| formula | system | theory | remark | result |
|---|---|---|---|---|
| amorphous In-Ga-Zn oxide (In:Ga:Zn = 5:1:3) | O atom (bonded to 3 In and 1 Zn; 3.97 Å from the defect) at interstitial H (charge -1; as H on metal; nearest metals Zn at 1.7 Å, In at 1.9 Å, In at 2.9 Å, Zn at 3.1 Å and In at 3.5 Å) | r²SCAN | not checked against measurements; a learned potential made the glass; usually not the lowest form at this charge; includes a lasting rearrangement of the glass; without the cell's charged background, about 0.2 eV higher per unit of positive charge; with the core hole its sign may differ | initial-state O 1s core-level binding energy shift relative to the O average in the defect-free film -0.36 eV; O 1s binding energy shift without final-state effects, relative to the same atom in the absence of the defect -0.30 eV |
| W((CH3)3CN) adsorbed on W(110) | - | RPBE//rev-vdW-DF2 | the same calculation in rev-vdW-DF2 missed its lab check; a bond is so stretched that an adsorbate may be little more than its pieces; a ligand is bound by another atom than usual | formation energy referenced to solid W and gas-phase CH₄, NH₃ and H₂ 3.91 eV |